DFT (r2SCAN) gives Mg6TlIn3 (P21/m) a net spin moment of 0.00 μB/atom. DFT (r2SCAN) gives La6CoSn2 (Amm2) a G of 23 GPa and a Young's modulus of 59 GPa.